First-principles data

* non-polar orthorhombic (Pbcn) HfO2 with Al on 6.25% of the cation sites and Nb on 6.25% of the cation sites, clamped to the polar phase's (001) plane at 0% biaxial strain, in its own lowest orientation, one quasi-random Hf28Al2Nb2O64 cell: LDA (remark: not checked against measurements) total energy relative to the ferroelectric orthorhombic (Pca2_1) film 105.8 meV per formula unit
* tetragonal (P42/nmc) HfO2:Be with Be at a cation-site fraction of 3.12% and compensating V_O at an O-site fraction of 1.56%, clamped to the polar phase's (111) plane at +2% biaxial strain, in its own lowest orientation, one quasi-random Hf31BeO63 cell: PBEsol (remark: the same calculation in r2SCAN+rVV10 missed its lab check; the tetragonal cell is distorted, and is tetragonal only on average) total energy relative to the ferroelectric orthorhombic (Pca2_1) film 3.8 meV per formula unit
* monoclinic Hf0.5Zr0.5O2, space group P21/c, doped with barium (3.12% of cation sites) and containing 1.56% compensating oxygen vacancies, clamped to the polar phase's (001) plane at +2% biaxial strain, in its own lowest orientation, one quasi-random Zr16Hf15BaO63 cell: HSE06 on r2SCAN+rVV10 geometries (remark: not checked against measurements) total energy relative to the ferroelectric orthorhombic (Pca2_1) film -73.4 meV per formula unit
* antipolar orthorhombic (Pbca) ZrO2 with Ga on 6.25% of the cation sites and compensating vacancies on 1.56% of the O sites, clamped to the polar phase's (111) plane at 0% biaxial strain, in its own lowest orientation, one quasi-random Zr30Ga2O63 cell: r2SCAN+rVV10 (remark: not checked against measurements) total energy relative to the ferroelectric orthorhombic (Pca2_1) film 3.5 meV per formula unit